Computed values

At the r²SCAN+U level, SrCuCrF$_{6}$ (#4) shows a calculated density of 4.48 g/cm3 and a formation energy with respect to competing phases of 63 meV per atom.

At the r2SCAN level, MgF2 (I-42d) shows a calculated density of 2.01 g/cm3 and an E$_{coh}$ per atom of 4.75 eV atom⁻¹. In the lab, MgF2 (P42/mnm) shows a cohesive energy of 363.7 kcal/mol (298 K). In the lab, MgF2 (tetragonal, P42/mnm) shows a density of 3.13 g/cm³.

According to PBEsol, V$_{4}$As$_{3}$ (#63) has a calculated density of 7.11 g/cm3 and a density of states at the Fermi level of 0.82 per eV per atom.

At the r2SCAN level, RbN (#71) shows a calculated density of 3.26 g/cm3, a formation energy with respect to competing phases of 72 meV per atom and an E$_{coh}$ per atom of 2.84 eV atom⁻¹.

At the r²SCAN+U+rVV10 level, VF$_{5}$ (#4) (NM calculation) shows a calculated density of 2.97 g/cm3.

According to r2SCAN, La$_{3}$Nb$_{2}$Ge$_{2}$ (#129) has a calculated density of 6.72 g/cm3, a formation energy with respect to competing phases of 94 meV per atom, an E$_{coh}$ per atom of 5.19 eV atom⁻¹ and a density of states at the Fermi level of 0.60 per eV per atom.

At the r2SCAN level, BaSm$_{2}$CuO$_{5}$ (#127) shows a calculated density of 7.60 g/cm3 and a formation energy with respect to competing phases of -22 meV per atom.

According to r²SCAN+rVV10, BiGaZrO$_{5}$ (#2) has a calculated density of 7.28 g/cm3, a formation energy with respect to competing phases of 16 meV per atom and an E$_{coh}$ per atom of 5.73 eV atom⁻¹.

According to r²SCAN+rVV10, NiSn2Te3 (P63/mmc) has a calculated density of 6.32 g/cm3, a formation energy with respect to competing phases of 50 meV per atom, an E$_{coh}$ per atom of 3.45 eV atom⁻¹ and a density of states at the Fermi level of 0.44 per eV per atom.

According to r²SCAN+U+rVV10, TiSnO2 (P2/m) has a calculated density of 5.59 g/cm3, a formation energy with respect to competing phases of 52 meV per atom and a density of states at the Fermi level of 0.16 per eV per atom.

According to r²SCAN+rVV10, HfSnMoTe6 (P-1) has a calculated density of 7.20 g/cm3, a formation energy with respect to competing phases of 64 meV per atom, an E$_{coh}$ per atom of 3.90 eV atom⁻¹ and a density of states at the Fermi level of 0.33 per eV per atom.

At the r²SCAN+rVV10 level, Y$_{4}$O$_{5}$ (#5) shows a calculated density of 4.81 g/cm3, a formation energy with respect to competing phases of 61 meV per atom and an E$_{coh}$ per atom of 7.08 eV atom⁻¹.

According to r2SCAN, Mg$_{2}$CrAu (#11) has a calculated density of 6.89 g/cm3, a formation energy with respect to competing phases of 52 meV per atom, an E$_{coh}$ per atom of 2.91 eV atom⁻¹ and a density of states at the Fermi level of 0.35 per eV per atom.

At the r²SCAN+U+rVV10 level, FeCr$_{2}$O$_{4}$ (#141) shows a calculated density of 5.06 g/cm3 and a formation energy with respect to competing phases of -44 meV per atom. In the lab, FeCr2O4 (cubic, Fd-3m) shows a density of 5 g/cm³ (298 K).

At the r²SCAN+rVV10 level, Pb2InGaTe5 (Pbca) shows a calculated density of 6.48 g/cm3, a formation energy with respect to competing phases of 73 meV per atom and an E$_{coh}$ per atom of 3.08 eV atom⁻¹.

At the r²SCAN+U level, LaNiInRuO6 (P2/c) shows a calculated density of 7.07 g/cm3 and a formation energy with respect to competing phases of 72 meV per atom.

At the r2SCAN level, Nb$_{5}$VS$_{8}$ (#55) shows a calculated density of 5.22 g/cm3, a formation energy with respect to competing phases of 25 meV per atom, an E$_{coh}$ per atom of 5.63 eV atom⁻¹ and a density of states at the Fermi level of 0.09 per eV per atom.

According to r2SCAN, CsCrN$_{2}$ (#227) has a calculated density of 5.14 g/cm3, a formation energy with respect to competing phases of -50 meV per atom, an E$_{coh}$ per atom of 4.01 eV atom⁻¹ and a density of states at the Fermi level of 0.25 per eV per atom.

At the r²SCAN+rVV10 level, Y2Sc2ZrP3 (P212121) shows a calculated density of 4.69 g/cm3, an E$_{coh}$ per atom of 5.56 eV atom⁻¹ and a density of states at the Fermi level of 0.633 per eV per atom.

At the r2SCAN level, Nb$_{3}$Ge$_{5}$ (#15) shows a calculated density of 7.95 g/cm3, a formation energy with respect to competing phases of 49 meV per atom, an E$_{coh}$ per atom of 5.15 eV atom⁻¹ and a density of states at the Fermi level of 0.36 per eV per atom.

According to r2SCAN, BaLa$_{5}$Ga$_{3}$ (#62) has a calculated density of 5.88 g/cm3, a formation energy with respect to competing phases of 32 meV per atom, an E$_{coh}$ per atom of 3.82 eV atom⁻¹ and a density of states at the Fermi level of 0.35 per eV per atom.

At the r²SCAN+rVV10 level, ZrVTe$_{4}$ (#7) shows a calculated density of 6.35 g/cm3, a formation energy with respect to competing phases of 31 meV per atom, an E$_{coh}$ per atom of 4.26 eV atom⁻¹ and a density of states at the Fermi level of 0.09 per eV per atom.

At the r²SCAN+rVV10 level, PtWSe4 (P3m1) shows a calculated density of 8.83 g/cm3, a formation energy with respect to competing phases of 90 meV per atom and an E$_{coh}$ per atom of 4.66 eV atom⁻¹.

According to r2SCAN, Cu$_{12}$Fe$_{17}$OsO$_{40}$ (#12) has a calculated density of 5.72 g/cm3, a formation energy with respect to competing phases of 49 meV per atom and an E$_{coh}$ per atom of 4.84 eV atom⁻¹.